[r²SCAN] cubic Co6BSn2 (Fm-3m, No. 225): magnetic moment per atom = 0.40 Bohr magnetons per atom
[GGA-PBEsol] tetragonal Ti3VFe4(110) surface (P4/mmm, No. 123), 10.2 Å slab: magnetic moment per atom = 0.00 Bohr magnetons per atom
[r²SCAN] tetragonal Zr3Fe2Ir(110) surface (P4/mmm, No. 123), 6.8 Å slab: magnetic moment per atom = 0.44 Bohr magnetons per atom
[r²SCAN] PbFCl-type HoSF(100) surface, 7.5 Å slab (remark: doubtful: the cell isn't fully relaxed): magnetic moment per atom = 1.33 Bohr magnetons per atom
[r²SCAN] tetragonal Ta2Nb2CrN5(110) surface (I4mm, No. 107), 6.5 Å slab (remark: not the ground state): magnetic moment per atom = 0.31 Bohr magnetons per atom
[r²SCAN] tetragonal CoAu8(100) surface (I4/mmm, No. 139), 4.3 Å slab (remark: not the ground state): magnetic moment per atom = 0.28 Bohr magnetons per atom
[LDA] Fe3Ir, (100) film, ~8 Å thick ({0001} of the parent hexagonal lattice), outermost Fe replaced by Ru: magnetic moment per atom = 0.14 Bohr magnetons per atom
[GAM] Pd2NiAu (P4/mmm), (110) surface, 5.9 Å film: magnetic moment per atom = 0.36 Bohr magnetons per atom